compound & case & functional & remark & result \\
\hline
Al(NMe2)3 adsorbed on bare α-Al2O3(0001) & coverage 0.73 per nm², intact & rev-vdW-DF2//r2SCAN+rVV10 & not checked against measurements; partly dissociated, with a bond stretched by over 18%; counts from the monomer, though the vapour can be largely dimers & energy of adsorption, negative when adsorption is favorable -6.07 eV \\
MgCp2 adsorbed on Si(100)-(2×1), with one NH2 and one H on each dimer, and every NH2 on the same side of the row & molecularly adsorbed at 0.85 per nm² & r2SCAN+rVV10 & not checked against measurements; partly dissociated, with a bond stretched by over 18% & energy of adsorption, negative when adsorption is favorable -0.91 eV \\
IrF5 on the (111) surface of iridium & - & rev-vdW-DF2 & this method missed its lab check & Ead (negative = bound) -3.65 eV; formation energy E_f with respect to solid iridium and gaseous HF and H2 2.67 eV \\
HfF4-adsorbed α-cristobalite SiO2 (101) surface, 4.9 single silanol groups/nm² & molecularly adsorbed at 0.61 per nm² & RPBE-D3//r2SCAN+rVV10 & the same calculation in r2SCAN+rVV10 missed its lab check & energy of adsorption, negative when adsorption is favorable -1.03 eV \\
HfCl4 on a (2×1)-O overlayer at threefold hollows on Mo(110), θ_O = 1/2 ML & molecularly adsorbed at 0.89 per nm² & vdW-DF2 & not checked against measurements; at best metastable, as a reacted form is lower in r2SCAN+rVV10 & energy of adsorption, negative when adsorption is favorable -1.59 eV \\
EtSH adsorbed on chlorinated rutile TiO2(110), with 2.6 terminal Cl and 2.6 bridging Cl per nm² & coverage 0.87 per nm², intact & rev-vdW-DF2//r2SCAN+rVV10 & not checked against measurements; depends on the slab's thickness & energy of adsorption, negative when adsorption is favorable -1.15 eV \\
RuCp2 adsorbed on hydroxylated monoclinic HfO2(-111), with 2.3 terminal OH and 2.3 bridging OH per nm² & molecularly adsorbed at 0.76 per nm² & r2SCAN+rVV10 & not checked against measurements & energy of adsorption, negative when adsorption is favorable -0.82 eV \\
Ga(NEt2)3 adsorbed on bare Cu(111) & coverage 0.67 per nm², intact & r2SCAN+rVV10 & this method missed its lab check; counts from the monomer, though the vapour can be largely dimers & energy of adsorption, negative when adsorption is favorable -2.25 eV \\
Si2H6 adsorbed at the bare (010) face of β-Ga2O3 & molecularly adsorbed at 0.73 per nm² & rev-vdW-DF2//r2SCAN+rVV10 & not checked against measurements; the surface is metastable, as it has a lower form; at best metastable, as a reacted form is lower in r2SCAN+rVV10 & energy of adsorption, negative when adsorption is favorable -0.88 eV \\
CH3C(CH2)CH3(ads) on Mo5Si3(110) with Si termination & - & RPBE//rev-vdW-DF2 & the same calculation in rev-vdW-DF2 missed its lab check & Ead (negative = bound) -0.46 eV; formation energy relative to CH4(g) and H2(g) 3.21 eV \\
Cu(iPr-amd) adsorbed on Al-terminated θ-CuAl2(001) precovered with 3.8 CH3 per nm² & 1.83 nm² cell, iPr-amd: N,N'-diisopropylacetamidinate & r2SCAN+rVV10//rev-vdW-DF2 & the same calculation in rev-vdW-DF2 missed its lab check on clean surfaces; the surface itself rearranges; the layer rearranges into a lower form than its reference; the search may have missed a lower arrangement of the layer & Ead (negative = bound) -5.03 eV; ΔE_ads relative to the clean surface (positive = weaker adsorption) -0.35 eV \\
H2O adsorbed on fluorinated monoclinic ZrO2(-111), with 18.0 F per nm² & coverage 0.75 per nm², intact & ωB97M-V//r2SCAN+rVV10 & not checked against measurements; the surface is metastable, as it has a lower form; a bond of the surface opens & energy of adsorption, negative when adsorption is favorable -1.11 eV \\
aniline adsorbed on β-Si3N4(0001) with 6.0 OH and 6.0 NH per nm² & molecularly adsorbed at 0.67 per nm² & RPA@PBEsol//r2SCAN+rVV10 & not checked against measurements; the surface is metastable, as it has a lower form & energy of adsorption, negative when adsorption is favorable -0.61 eV \\
HCl on I-precovered Rh(111) (6.0 I/nm²) & A = 1.01 nm² & RPBE//rev-vdW-DF2 & the same calculation in rev-vdW-DF2 missed its lab check on clean surfaces & Ead (negative = bound) 0.11 eV \\
SiFI3 on Co/Si-terminated CoSi(100) & - & rev-vdW-DF2 & this method missed its lab check & Ead (negative = bound) -2.84 eV; E_f (vs. HF(g), SiH4(g), HI(g), H2(g)) -6.01 eV \\
SF6 adsorbed on bare θ-TaN(0001), ending in Ta & molecularly adsorbed at 1.12 per nm² & rev-vdW-DF2 & the same calculation in r2SCAN+rVV10 missed its lab check; the surface is metastable, as it has a lower form; at best metastable, as a reacted form is lower in r2SCAN+rVV10 & energy of adsorption, negative when adsorption is favorable -0.18 eV \\
HMe-amd adsorbed on Al/Rh-terminated RhAl(110) & HMe-amd: N,N'-dimethylacetamidine & RPBE//rev-vdW-DF2 & the same calculation in rev-vdW-DF2 missed its lab check & Ead (negative = bound) 0.25 eV; E_f [CH4(g)/NH3(g)/H2(g) reference] 5.57 eV \\
Al(acac)(CH3)2 adsorbed on Al-terminated RuAl(100) & acac: acetylacetonate & optB88-vdW//rev-vdW-DF2 & the same calculation in rev-vdW-DF2 missed its lab check & Ead (negative = bound) -2.82 eV; formation energy w.r.t. Al(s) + CH4(g) + H2O(g) + H2(g) 1.49 eV \\
SiMe4 adsorbed on Ge(100)-(2×1), with one H on each dimer atom & molecularly adsorbed at 0.78 per nm² & RPBE-D3//r2SCAN+rVV10 & not checked against measurements & energy of adsorption, negative when adsorption is favorable -0.30 eV \\
CH3F on the (0001) surface of ruthenium & - & rev-vdW-DF2 & this method missed its lab check & Ead (negative = bound) -0.28 eV; E_f [CH4(g)/HF(g)/H2(g) reference] 0.83 eV \\
SiH4/TiC(100) adsorption system with a bare substrate & molecularly adsorbed at 0.82 per nm² & RPBE & the same calculation in r2SCAN+rVV10 missed its lab check; at best metastable, as a reacted form is lower in r2SCAN+rVV10 & energy of adsorption, negative when adsorption is favorable 0.07 eV \\
CH3CHNCH3/IrSi(011), Si-terminated, axes b < a < c & - & RPBE//rev-vdW-DF2 & the same calculation in rev-vdW-DF2 missed its lab check & Ead (negative = bound) -0.72 eV; E_f [CH4(g)/NH3(g)/H2(g) reference] 3.09 eV \\
TiCl4 + clean bixbyite Y2O3(111) system & molecularly adsorbed at 0.52 per nm² & rev-vdW-DF2//r2SCAN+rVV10 & not checked against measurements; at best metastable, as a reacted form is lower in r2SCAN+rVV10 & energy of adsorption, negative when adsorption is favorable -3.26 eV \\
CH2NH adsorbed on Si-terminated tetragonal MoSi2(112) & - & optB88-vdW//rev-vdW-DF2 & the same calculation in rev-vdW-DF2 missed its lab check & Ead (negative = bound) -1.76 eV; E_f [CH4(g)/NH3(g)/H2(g) reference] 0.59 eV \\